{"formula": "trigonal Hg2Zn4S3Se3", "sg": "P3m1", "case": "-1% axial strain in the [0001] direction", "xc": "DFT (PBEsol)", "elastic strain energy [meV/atom]": 0.657, "uniaxial tensile stress (negative in compression) [GPa]": -0.922}
{"formula": "In2SeS", "sg": "Cm", "case": "+2% uniaxial strain along [010], other dimensions held", "xc": "MACE-MPA-0+D3(BJ) (machine-learned potential)", "elastic strain energy [meV/atom]": 2.447, "uniaxial tensile stress (negative in compression) [GPa]": 1.541}
{"formula": "tetragonal aluminum monoxycarbide (Al2CO)", "sg": "P-4m2", "case": "biaxial ε∥ = -2%, (001) plane", "xc": "DFT (PBEsol)", "elastic strain energy [meV/atom]": 6.301, "mean in-plane normal stress in the tension-positive convention [GPa]": -4.549}
{"formula": "trigonal In2AlN3", "sg": "P3m1", "case": "biaxial ε∥ = -2%, (0001) plane", "xc": "PET-MAD-S 1.6 (machine-learned potential)", "elastic strain energy [meV/atom]": 11.50, "mean in-plane normal stress in the tension-positive convention [GPa]": -6.898}
{"formula": "SrAl2O4", "sg": "C2", "case": "+1.5% biaxial strain in the (010) plane", "xc": "PET-OMat-S (machine-learned potential)", "elastic strain energy [meV/atom]": 2.780, "mean in-plane normal stress in the tension-positive convention [GPa]": 2.027}
{"formula": "tetragonal La4Pd2Zn2BC", "sg": "I4/mmm", "case": "+1.2% axial strain in the [100] direction", "xc": "PET-MAD-S 1.6 (machine-learned potential)", "elastic strain energy [meV/atom]": 0.480, "uniaxial tensile stress (negative in compression) [GPa]": 0.503}
{"formula": "CuAl3P2Se2", "sg": "P-4m2", "case": "-1% biaxial strain in the (001) plane", "xc": "PET-OMat-S+D3(BJ) (machine-learned potential)", "elastic strain energy [meV/atom]": 1.405, "mean in-plane normal stress in the tension-positive convention [GPa]": -1.098}
{"formula": "trigonal Hf2TiS6", "sg": "P-3m1", "case": "biaxial ε∥ = -2%, (0001) plane", "xc": "rVV10", "elastic strain energy [meV/atom]": 9.119, "mean in-plane normal stress in the tension-positive convention [GPa]": -3.479}
{"formula": "cubic perovskite CsHgF3", "sg": "Pm-3m", "case": "-3.6% biaxial strain in the (111) plane", "xc": "DFT-LDA", "elastic strain energy [meV/atom]": 9.676, "mean in-plane normal stress in the tension-positive convention [GPa]": -2.220}
{"formula": "monoclinic BaSr5SSe3Te2", "sg": "Cm", "case": "-1.6% axial strain in the [100] direction", "xc": "SOGGA", "elastic strain energy [meV/atom]": 2.199, "uniaxial tensile stress (negative in compression) [GPa]": -1.386}
{"formula": "tetragonal WNi4", "sg": "I4/m", "case": "uniaxially strained by +2.4% along [110], zero transverse strain", "xc": "MEAM (force field)", "elastic strain energy [meV/atom]": 8.214, "uniaxial tensile stress (negative in compression) [GPa]": 9.099}
{"formula": "rhombohedral ordered Sn0.5Ge0.25Si0.25", "sg": "R3m", "case": "+3% (0001) biaxial strain, out-of-plane dimension fixed", "xc": "GFN1-xTB (tight binding)", "elastic strain energy [meV/atom]": 21.91, "mean in-plane normal stress in the tension-positive convention [GPa]": 3.913}
{"formula": "rhombohedral Ga5PAsSb3", "sg": "R3m", "case": "+0.5% axial strain in the [11-20] direction", "xc": "PET-OMat-S (machine-learned potential)", "elastic strain energy [meV/atom]": 0.147, "uniaxial tensile stress (negative in compression) [GPa]": 0.373}
{"formula": "rutile germania", "sg": "P42/mnm", "case": "+1% axial strain in the [001] direction", "xc": "DFT (PBEsol)", "elastic strain energy [meV/atom]": 1.174, "uniaxial tensile stress (negative in compression) [GPa]": 3.977}
{"formula": "tetragonal YSc2InN4", "sg": "I4/mmm", "case": "-1% axial strain in the [110] direction", "xc": "r2SCAN meta-GGA", "elastic strain energy [meV/atom]": 1.362, "uniaxial tensile stress (negative in compression) [GPa]": -3.219}
{"formula": "V2O5", "sg": "P-1", "case": "-1% uniaxial strain along [100]", "xc": "rVV10", "elastic strain energy [meV/atom]": 0.120, "uniaxial tensile stress (negative in compression) [GPa]": -0.310}
{"formula": "tetragonal LaAu2Zn2", "sg": "I4/mmm", "case": "+0.5% axial strain in the [001] direction", "xc": "MACE-MPA-0 (machine-learned potential)", "elastic strain energy [meV/atom]": 0.048, "uniaxial tensile stress (negative in compression) [GPa]": 0.150}
{"formula": "SiO2", "sg": "P6322", "case": "+1.12% shear strain between [11-20] and [1-100]", "xc": "r2SCAN meta-GGA", "elastic strain energy [meV/atom]": 0.240, "σ_shear [GPa]": 0.510}
{"formula": "wurtzite gallium(III) nitride", "sg": "P63mc", "case": "-1.2% axial strain in the [1-100] direction", "xc": "Tersoff (force field)", "elastic strain energy [meV/atom]": 1.311, "uniaxial tensile stress (negative in compression) [GPa]": -3.081}
{"formula": "B1 zinc(II) oxide", "case": "-0.5% axial strain in the [111] direction", "xc": "r2SCAN+D4", "elastic strain energy [meV/atom]": 0.186, "uniaxial tensile stress (negative in compression) [GPa]": -1.234}
{"formula": "HgPtCl6", "sg": "C2/m", "case": "-1.5% uniaxial strain along [001]", "xc": "vdW-DF", "elastic strain energy [meV/atom]": 0.485, "uniaxial tensile stress (negative in compression) [GPa]": -0.386}
{"formula": "orthorhombic HgZn2SeTe2", "sg": "Imm2", "case": "-0.5% axial strain in the [010] direction", "xc": "Stillinger-Weber (force field)", "elastic strain energy [meV/atom]": 0.121, "uniaxial tensile stress (negative in compression) [GPa]": -0.274}
{"formula": "cubic ordered Ge2.5Si0.5N4", "sg": "F-43m", "case": "biaxial ε∥ = +0.75%, (111) plane", "xc": "DFT (PBEsol)", "elastic strain energy [meV/atom]": 2.075, "mean in-plane normal stress in the tension-positive convention [GPa]": 4.515}
{"formula": "trigonal Ga2AlBP4", "sg": "P3m1", "case": "+3% (10-10) biaxial strain, out-of-plane dimension fixed", "xc": "PET-MAD-S 1.6 (machine-learned potential)", "elastic strain energy [meV/atom]": 23.15, "mean in-plane normal stress in the tension-positive convention [GPa]": 6.335}
{"formula": "orthorhombic Pb3CdTe4", "sg": "Pmmm", "case": "biaxial ε∥ = +2%, (001) plane", "xc": "HSE06 hybrid DFT", "elastic strain energy [meV/atom]": 6.484, "mean in-plane normal stress in the tension-positive convention [GPa]": 1.546}
{"formula": "ZnMoN2", "sg": "P63mc", "case": "+1% biaxial strain in the (10-10) plane", "xc": "HSE06 hybrid DFT", "elastic strain energy [meV/atom]": 3.951, "mean in-plane normal stress in the tension-positive convention [GPa]": 5.992}
{"formula": "rock-salt CdS", "sg": "Fm-3m", "case": "+1% uniaxial strain along [111]", "xc": "PBEsol+D3", "elastic strain energy [meV/atom]": 0.536, "uniaxial tensile stress (negative in compression) [GPa]": 0.885}
{"formula": "monoclinic CsPdBr3", "sg": "C2/m", "case": "biaxial ε∥ = +3%, (100) plane", "xc": "r2SCAN+D3(BJ)-ATM", "elastic strain energy [meV/atom]": 2.859, "mean in-plane normal stress in the tension-positive convention [GPa]": 0.386}
{"formula": "monoclinic Sb4O2S2TeSe", "sg": "Cm", "case": "uniaxially strained by +2% along [010], zero transverse strain", "xc": "rVV10", "elastic strain energy [meV/atom]": 2.747, "uniaxial tensile stress (negative in compression) [GPa]": 1.749}
{"formula": "tetragonal barium orthogermanate (Ba2GeO4)", "sg": "I4/mmm", "case": "uniaxially strained by +2% along [001], zero transverse strain", "xc": "rigid-ion Morse (force field)", "elastic strain energy [meV/atom]": 3.349, "uniaxial tensile stress (negative in compression) [GPa]": 3.522}
{"formula": "K2ThBr6", "sg": "P-31m", "case": "-1% uniaxial strain along [11-20]", "xc": "r2SCAN+D3(BJ)", "elastic strain energy [meV/atom]": 0.160, "uniaxial tensile stress (negative in compression) [GPa]": -0.129}
{"formula": "hexagonal lanthana", "sg": "P-3m1", "case": "+1.5% axial strain in the [1-100] direction", "xc": "DFT (PBEsol)", "elastic strain energy [meV/atom]": 0.978, "uniaxial tensile stress (negative in compression) [GPa]": 1.309}